CsHf2N3 in R3m / r2SCAN / computed band gap: 1.4 eV